Task: estimate the r²SCAN result for Hf₃SiO₈ [C2/m].
Answer: harmonic average of the effective mass of holes over crystal directions 2.323 m_e

Task: estimate the SCAN result for Ru₂Co₂NiSi₁₀ [R3m].
Answer: mean density of states in a window of roughly ±0.4 eV centred on EF 0.315 states/eV per atom

Q: What does PBE+U give for Na₂V₆O₁₅ [Cm]?
A: The cell volume per atom is 13.2 Å³/atom.

Task: estimate the PBE result for a sheet of Sb2S3.
Answer: CBM effective mass 0.24 m_e

Q: What does PET-OMAD-S (machine-learned potential) give for RbBSe₃ [P2₁/c] ((100) plane strained biaxially by +1.6%, remaining dimensions unchanged)?
A: The strain energy is 1.976 meV per atom and the ⟨σ∥⟩ (tension positive) is 0.699 GPa.

Task: estimate the PET-OMat-S (machine-learned potential) result for Zr2TiN3 [C2/m] (C2/m order with 44% unlike pairs).
Answer: ΔHf -1.76 eV per atom

Task: estimate the MACE-MPA-0 (machine-learned potential) result for Ag₂VNbO₆ [Fm3̄m] (at the lattice parameters of Na₂VNbO₆).
Answer: lowest zone-centre optic mode frequency (negative when imaginary) -223.5 1/cm

Q: What does PBEsol give for Ti₄W₃IrSi₈ [Pm] (uniaxial [010] strain of +2%)?
A: The lattice parameter along the a axis is 5.883 Å, the cell parameter along the b axis is 4.045 Å, the c-axis length is 9.554 Å, the density is 8.472 g cm⁻³, the mean nearest-neighbour (NN) spacing is 2.484 Å and the shortest Ir–neighbor distance in the first coordination shell is 2.499 Å.

Q: What does PBEsol give for a sheet of CrOCl?
A: The lattice parameter along the a axis is 3.160 Å, the cell parameter along the b axis is 3.833 Å, the mean nearest-neighbour (NN) spacing is 2.079 Å and the out-of-plane distance between the outermost atoms is 5.041 Å.

Task: estimate the PBEsol result for V2F [Fmmm] (on the lattice of Ta2F).
Answer: mean nearest-neighbour (NN) spacing 2.060 Å and d_avg (V site to first-shell neighbours) 2.060 Å

Q: What does PET-OMat-S (machine-learned potential) give for InGaN₂ [P3m1] (+2% biaxial strain parallel to (0001))?
A: The cell volume per atom is 14.3 Å³/atom.

Task: estimate the SCAN result for GeSc₂Te₄ [I4̄m2].
Answer: theoretical Eg 0.38 eV

Q: What does PBEsol+D3(BJ) give for zinc-blende ZnS [F-43m] (+1.5% biaxial strain in the (110) plane)?
A: The strain energy is 4.074 meV per atom and the ⟨σ∥⟩ (tension positive) is 2.126 GPa.

Task: estimate the r²SCAN result for a sheet of In₂ClBr (strained +2% along both in-plane axes) (remark: doubtful).
Answer: CBM depth below vacuum 2.54 eV

Q: What does PET-MAD-S 1.6+D3(BJ) (machine-learned potential) give for InGa7Te3Se5 [P3m1]?
A: The single-crystal elastic constant C44 is 9.40 GPa.

Q: What does r²SCAN give for low cristobalite (silicon(IV) oxide)?
A: The theoretical Eg is 6.15 eV.
Measurements on SiO2 (amorphous, fused silica) find a band gap of 9.0 eV (298 K).

Task: estimate the SevenNet-0 (machine-learned potential) result for ZrSn₃O₆ [P4/mmm].
Answer: ΔHf -1.80 eV per atom

Q: What does MACE-MPA-0 (machine-learned potential) give for TiIrO4 [Cmmm] (+3.6% shear strain between [010] and [100])?
A: The strain energy is 1.313 meV per atom and the τ_shear is 1.042 GPa.

Q: What does PBEsol give for CoNi3 [R-3m] (-1.5% biaxial strain in the (0001) plane)?
A: The theoretical Eg is 0.00 eV.

Q: What does MACE-MPA-0 (machine-learned potential) give for MgZn₄O₅ [P3m1] (-0.5% biaxial strain parallel to (0001))?
A: The strain energy is 0.415 meV per atom and the ⟨σ∥⟩ (tension positive) is -1.085 GPa.

Task: estimate the LDA result for C38-type manganese aluminum germanide.
Answer: magnetic moment per atom 0.55 Bohr magnetons per atom
As measured, it has a saturation moment per atom of 0.567 μB (Cu2Sb type).

Q: What does optB88-vdW give for Zr₃Ti₄N₇ [C2/m]?
A: The mean density of states in a window of roughly ±0.4 eV centred on EF is 0.413 states/eV per atom.

Q: What does LDA give for ZnHgI₄ [P4̄m2]?
A: The theoretical min. direct gap is 1.302 eV.

Q: What does r²SCAN give for SnTiSe₄ [I4̄]?
A: The density is 4.394 g cm⁻³, the mean nearest-neighbour (NN) spacing is 2.427 Å, the lattice parameter along the a axis is 5.860 Å, the c-axis length is 10.62 Å and the mean distance d_avg of the 4 nearest atoms from the Ti site is 2.402 Å.

Q: What does PBE give for SnSi₂CGe₂ [Imm2] ((100) plane strained biaxially by +3.6%, remaining dimensions unchanged)?
A: The mean density of states in a window of roughly ±0.2 eV centred on EF is 0.034 states/eV per atom and the ⟨σ∥⟩ (tension positive) is 6.785 GPa.

Q: What does GFN1-xTB (tight binding) give for Ga₅AlAs₆ [C222] (-1% biaxial strain parallel to (001))?
A: The strain energy is 1.178 meV per atom and the ⟨σ∥⟩ (tension positive) is -0.841 GPa.

Q: What does MACE-MPA-0 (machine-learned potential) give for NbMo2 [Fmmm]?
A: The G_Hill is 89.01 GPa, the isotropic Young's modulus in the Voigt–Reuss–Hill (VRH) scheme is 241.1 GPa, the VRH Poisson's ratio is 0.354, the polycrystalline P-wave velocity is 6.410 km/s, the polycrystalline shear wave velocity is 3.047 km/s and the Debye temperature (elastic) is 401.3 K.

Task: estimate the PBE result for Cu₂HgSnSe₄ [I4̄2m] (at the lattice parameters of Cu₂HgSnS₄).
Answer: mean nearest-neighbour (NN) spacing 2.375 Å and mean distance d_avg of the 4 nearest atoms from the Se site 2.434 Å

Q: What does MACE-MPA-0 (machine-learned potential) give for Pt₇GeSi [P3m1]?
A: The lowest zone-centre optic mode frequency (negative when imaginary) is 43.62 1/cm.

Q: What does rigid-ion Morse (force field) give for TiSi2O6 [C222] (C222 order with 33% unlike pairs)?
A: The energy difference ΔE with respect to the C222 arrangement having 67% dissimilar-atom pairs is 10.56 meV per atom.

Q: What does r²SCAN give for PbBi [C2/m] (+1% uniaxial strain along [100])?
A: The mean density of states in a window of roughly ±0.2 eV centred on EF is 0.520 states/eV per atom.

Task: estimate the r²SCAN result for ilmenite-type LiTaO3 [R-3] (remark: doubtful: it includes the strain energy of another functional's geometry).
Answer: ΔHf -2.88 eV per atom
In experiments on LiTaO3 (hexagonal, R3c), the formation enthalpy is -1419.2 kJ/mol (298 K).